CdPtH6 in R-3, at 3 GPa
functional: PBEsol
volume strain εV: -7.017 %

h-MgO in P6_3/mmc, under 16 GPa
functional: PBEsol
volume strain εV: -9.537 %

ordered AlP0.5Sb0.5 in R3m, under 4 GPa
functional: PBEsol
volume strain εV: -5.303 %

Pb2CuCdO4 in P4/mmm, under 1.5 GPa
functional: PBE
volume strain εV: -2.163 %

Au7Ag3Sn2Bi3 in P3m1, under 3 GPa
functional: PBE
volume strain εV: -3.736 %

Bi2TiAlO6 in I4/m, under 12 GPa
functional: LDA
volume strain εV: -4.990 %

GaSc3O6 in R-3, under 3 GPa
functional: PBE
volume strain εV: -2.109 %

GeSb2Se4 in I-4m2, at 1.5 GPa
functional: r2SCAN
volume strain εV: -2.472 %

SrFe2ZrO6 in P4/mmm, at 4 GPa
functional: PBEsol
volume strain εV: -2.048 %

Y2InGaSe6 in P-6m2, under 6 GPa
functional: PBEsol
volume strain εV: -7.675 %

hexagonal WO3 in P6/mmm, at 5 GPa
functional: PBE
volume strain εV: -2.693 %

CdHgAsCl in P3m1, at 0.5 GPa
functional: PBE
volume strain εV: -1.679 %

Pb2ZrSnO6 in R3m, under 7.5 GPa
functional: LDA
volume strain εV: -4.494 %

Pb2NCl in R-3m, under 3 GPa
functional: PBE
volume strain εV: -4.971 %

LaPd2Ge2 in I4/mmm, under 6 GPa
functional: PBE
volume strain εV: -5.009 %

Nb4MoN5 in R-3m, under 20 GPa
functional: PBEsol
volume strain εV: -5.149 %

Ta2NbCo9 in P-3m1, under 5 GPa
functional: r2SCAN
volume strain εV: -1.804 %

Au3Sn in P-6m2, under 2.5 GPa
functional: LDA
volume strain εV: -1.815 %

Co4InBi in P-6m2, under 3 GPa
functional: PBEsol
volume strain εV: -2.094 %

LaFeSi in P4/nmm, under 5 GPa
functional: PBEsol
volume strain εV: -6.298 %

Li3Ag3PAs in P3m1, under 20 GPa
functional: PBEsol
volume strain εV: -19.55 %

ZrGeO4 in I-4m2, under 6 GPa
functional: PBEsol
volume strain εV: -3.069 %

Pb2BiVO6 in P4/mmm, under 6 GPa
functional: PBEsol
remark: not the ground state
volume strain εV: -4.389 %

Si5C4Ge in R3m, at 4 GPa
functional: PBEsol
remark: doubtful: the cell's symmetry or starting geometry may have kept it from a lower structure
volume strain εV: 0.428 %